interstitial Al in amorphous LaAlO3, charge state q = +1, arithmetic mean over cells
functional: r²SCAN+rVV10 on r²SCAN geometries
remark: not checked against measurements; a learned potential made the glass; a saddle is unconfirmed
barrier to migrate 10 Å from its lowest site: 3.46 eV

missing oxygen atom in the amorphous In2O3 network
functional: DFT-r2SCAN
remark: a learned potential made the glass; not checked against measurements; the RPA puts such levels lower in energy; some of its traps are shallow in r2SCAN, and may ionise in a larger cell
standard deviation over samples of the transition level (+2/0, between each charge's most stable site): 0.10 eV

Al2PtHf6 (P-62m), structure optimized with r2SCAN
functional: DFT-PBEsol
product ρλ of resistivity and mean free path (constant mean free path, along a): 34.7 ×10⁻¹⁶ Ω m²
product ρλ of resistivity and mean free path (constant mean free path, along c): 6.18 ×10⁻¹⁶ Ω m²
product ρλ of resistivity and mean free path (constant mean free path, from the conductivity's mean over directions): 13.7 ×10⁻¹⁶ Ω m²

H interstitial in amorphous In-Ga-O (In:Ga = 1:5), 180-atom cell, configuration 8
functional: DD-PBE0 + transition-state theory with r²SCAN prefactors
remark: a learned potential made the glass; the activation energy is too high, to judge by measurements
log10 of the defect's diffusivity in cm²/s (charge +1, at 100 °C): -18.0
log10 of the defect's diffusivity in cm²/s (charge +1, at 200 °C): -14.3
log10 of the defect's diffusivity in cm²/s (charge +1, at 300 °C): -11.9
log10 of the defect's diffusivity in cm²/s (charge +1, at 400 °C): -10.2

bare NiSi (010) substrate (Pnma axes, b < a, c), Cl atom (bonded to Si of the surface; one of 2 alike) of reacted SOCl2 (split into OS (on Ni and Si) and 2 × Cl (on Si)), areal coverage of 0.89 per square nanometer
functional: RPBE ΔSCF on r²SCAN+rVV10 geometries
remark: not checked against measurements; the thin slab distorts; the surface is metastable, as it has a lower form; other products may be lower
core-level Cl 2p3/2 binding-energy shift (relative to Cl bonded to S in gaseous SOCl2, after adding the adsorbate-free surface's work function): -3.34 eV

Pca2_1 ZrO2 (111) slab in vacuum (5 cation layers), polar axis: c, biaxial strain: +1.5%, adsorbates: none
functional: LDA on r²SCAN+rVV10 geometries
remark: not checked against measurements
energy of the equally strained crystal that it was cut from relative to the bulk monoclinic (P21/c) phase without strain: 77.5 meV per cation
vacuum level at the polarization's positive face minus that at its negative face: -1.08 eV

O vacancy near the SiO2/GaN interface, polar faces of GaN, depth 5.9 Å in a-SiO2 from interface 2 with the N face (000-1) of GaN, site with 2 Si neighbours, EF = EV(GaN), referenced to isolated O2 molecules
functional: DFT-HSE06
remark: one site in one model; includes a wider rearrangement of the stack; not converged with the cell's size; not checked against measurements
formation energy (charge +2): 1.24 eV
formation energy (charge +1): 3.89 eV

Ru(0001) surface covered by a quarter monolayer of oxygen on hcp sites in a (2×2) pattern, H2 adsorbed, 1.01 nm² supercell, gas pressure 10 Pa
functional: transition-state theory on rev-vdW-DF2//r²SCAN+rVV10
remark: not checked against measurements
log10 of the equilibrium fractional coverage by the intact molecule, ignoring reactions (250 °C): -5.1

an isolated pair of neutral Cr and Nb atoms, lowest electronic state found, spin-unrestricted
functional: scalar-relativistic r²SCAN
net number of unpaired spins (0.25 Å apart): 1
net number of unpaired spins (0.3 Å apart): 3
net number of unpaired spins (0.35 Å apart): 3
net number of unpaired spins (0.4 Å apart): 3
net number of unpaired spins (0.45 Å apart): 3
net number of unpaired spins (0.5 Å apart): 1

O-site Cl dopant in amorphous InGaZnO (In/Ga/Zn = 1/1/4), mean over sites, EF = Ec, versus ½Cl2 and ½O2
functional: HSE06 (relaxed in HSE06)
remark: a learned potential made the glass; not checked against measurements; some of its traps are shallow in r2SCAN, and may ionise in a larger cell
formation energy (charge -1): 2.77 eV

gaseous Hf(MeCp)Me, name: methyl(methylcyclopentadienyl)hafnium
functional: B2GP-PLYP-D3(BJ)//ωB97X-D3(BJ)
remark: not checked against measurements
vertical ionization energy: 6.19 eV
adiabatic ionization energy: 5.84 eV

gas-phase ligand-exchange intermediate (reactants ZrF4 + AlI3, products ZrF3I + AlFI2), on the singlet surface but off the reaction path, with the old bonds as well as the new
functional: PW6B95-D3(BJ)//ωB97X-D3(BJ)
remark: not checked against measurements
enthalpy at 298 K relative to the separated reactants: -119.7 kJ/mol

CH3N(C)CHC* dissociation into CH3NC* and CHC* on the Al/Co-terminated CoAl(110) surface
functional: rev-vdW-DF2
remark: a much lower path may exist
C-N distance in the transition state (breaking bond): 1.85 Å
magnitude of the transition state's imaginary frequency (rigid slab): 400 cm-1
net Bader charge on the adsorbate in the transition state: -1.47 e
zero-point correction to the forward barrier: -0.08 eV

gas-phase ion-pair formation e⁻ + AlMeI2 → AlI2⁻ + CH3⁺ + e⁻
functional: CCSD(T)//ωB97X-D3(BJ)
remark: not checked against measurements
thermochemical threshold energy at 0 K: 10.56 eV

sapphire (Al2O3), interstitial germanium, at the global minimum of its migration energy profile
functional: DFT-r2SCAN
remark: a rival form or path lies close; not checked against measurements
relaxation volume (charge +4, Fermi level at the valence band top): 17.9 Å³
relaxation volume (charge +4, Fermi level at the conduction band bottom): 49.7 Å³

gas-phase dissociation nacnac⁺ (rearranged) → CH3NC(CH3)CHCCH3⁺ (rearranged) + NMe, parent molecule: the neutral radical of the N,N'-dimethyl-2,4-pentanediiminato ligand
functional: ωB97M-V//ωB97X-D3(BJ)
remark: not checked against measurements
dissociation energy at 0 K: 4.80 eV

bare Cu(111), reaction RuO4 → RuO4* (between the inhibitors) at a full inhibitor layer of benzotriazole (bound by benzotriazole → C6H4N3* + ½ H2; 4.7 per nm²), less one molecule per cell,, 1.48 nm² cell
functional: optB88-vdW//r²SCAN+rVV10
remark: not checked against measurements; the adsorbed precursor is ionized, so this holds only at about one per cell; the inhibitors move aside, over an unknown barrier; the top may be a constrained point on the way into the layer
activation barrier (from the adsorbed state): 0.22 eV

one Ta atom on free-standing monolayer 1H-MoTe2 with one Te vacancy in the upper face, where it lands from below
functional: r²SCAN+rVV10
Bader charge of Ta: 0.85 e
Hirshfeld moment of Ta: 0.01 μB
net spin moment: 1 μB
shortest Ta-Mo distance: 2.56 Å
shortest Ta-Te distance: 2.85 Å

amorphous In-Ga-Zn oxide (In:Ga:Zn = 5:1:3), O atom (bonded to 2 In and 1 Zn; to 2 In, 1 Ga and 1 Zn without the defect; 2.11 Å from the defect) at an O vacancy holding one H (charge -1; as H on metal; the missing O was bonded to 3 In and 1 Zn; nearest metals In at 1.7 Å, Zn at 2.1 Å, In at 2.5 Å, In at 2.6 Å and In at 3.4 Å)
functional: HSE06 on r²SCAN geometries
remark: such values missed their lab check; a learned potential made the glass; it may ionize in a larger cell; metals trap two of the electrons, and in HSE06 such forms are almost never as stable as charge +1
quadrupole coupling C_Q of ¹⁷O: 4.29 MHz

diffusion of the Al vacancy in bulk CsCl-type NiAl
functional: DFT-r2SCAN
remark: not checked against measurements
migration barrier: 1.99 eV

a free-standing (-111) film of 5 cation layers cut from monoclinic (P21/c) HfO2, with 1 × (O replaced by 2 F) on each face per 44 Å² cell
functional: r²SCAN+rVV10
remark: not checked against measurements
mean bond length in cation layer 1 (counted from the surface, mean of both faces): 2.117 Å
mean bond length in cation layer 2 (counted from the surface, mean of both faces): 2.126 Å
mean bond length in cation layer 3 (counted from the surface, mean of both faces): 2.125 Å

the gas-phase reaction ZnCl(dmp) → ZnCl + dmp, dmp: 3-dimethylaminopropyl
functional: r²SCAN-D4//PBE0-D3(BJ)
remark: not checked against measurements
bond dissociation enthalpy at 298 K: 328.9 kJ/mol

aqueous-phase [MnF(H2O)5]+, octahedrally coordinated, sextet spin state
functional: ωB97M-V/SMD//B3LYP-D4 with 12 explicit outer waters
total intrinsic atomic orbital charge on the outer waters: 0.30 e

the reaction TiF4* + AlCl3* → AlCl3F* + TiF3* on Al-terminated Al3Ti(110)
functional: RPBE//rev-vdW-DF2
activation barrier from the separately adsorbed reactants: 1.04 eV

amorphous In-Zn-O with In:Zn = 2:1, O atom (bonded to 3 In and 1 Zn; 3.89 Å from the defect) at interstitial H (charge -1; as a hydroxyl; nearest metals In at 2.3 Å, Zn at 2.3 Å, In at 2.4 Å, In at 2.5 Å and In at 2.9 Å)
functional: HSE06 on r²SCAN geometries
remark: such values missed their lab check; a learned potential made the glass; it may ionize in a larger cell; metals trap two of the electrons, and in HSE06 such forms are almost never as stable as charge +1; includes a lasting rearrangement of the glass
quadrupole coupling C_Q of ¹⁷O: 2.70 MHz

single Sc atom on freestanding pristine monolayer 1H-MoSe2, adsorption configuration, supercell of 81 atoms excluding the adatom
functional: HSE06+rVV10 on r²SCAN+rVV10 geometries
highest filled level relative to the vacuum (on the atom's side): -3.86 eV
lowest empty level relative to the vacuum (on the atom's side): -3.43 eV

β-Ga2O3 (C2/m), manganese atom occupying a gallium lattice site, ground-state configuration in each charge state
functional: DD-r²SCAN
remark: the supercell may bias an open shell's anisotropy; not checked against measurements
slope of the formation energy with tensile biaxial strain in the (001) plane (charge +1, Fermi level at the valence band top): 64 meV/%
slope of the formation energy with tensile strain under uniaxial stress along [100] (charge +1, Fermi level at the valence band top): 21 meV/%

Si2CN4 (Aea2), H on N's site, on the 8b site with 1 C neighbours at a mean 1.21 Å
functional: DD-RSH-CAM
remark: a further charge may be stable
highest stable charge: 2 e

single Na atom on freestanding monolayer 1H-WSe2 with one W and its six coordinating Se atoms removed
functional: rev-vdW-DF2 on r²SCAN+rVV10 geometries
remark: not checked against measurements; the empty opening is metastable; leaving the opening costs more
barrier to pass through the sheet from where it lands: 0.25 eV

Hf(OiPr)4 adsorbed on W(110), with half a layer of O in threefold hollows (2×1), undissociated, 0.59 molecules/nm²
functional: r²SCAN+rVV10
deformation energy of the surface: 0.82 eV
deformation energy of the adsorbate: 2.11 eV
interaction energy of the deformed adsorbate and surface: -5.99 eV
nonlocal dispersion term of the adsorption energy: -1.54 eV

CH3CH2CH2* → CH3CH2CH* + H* step on the Ni-terminated δ-Ni2Si(100) slab (axes b < a < c)
functional: rev-vdW-DF2
remark: this method missed its lab check
activation barrier from the adsorbed reactant: 0.63 eV

gas-phase dissociation Ti(NEt2)⁻ → Ti⁻ + NEt2
functional: ωB97M-V//ωB97X-D3(BJ)
remark: not checked against measurements; unsure, as CCSD(T) disagrees
dissociation energy at 0 K: 3.34 eV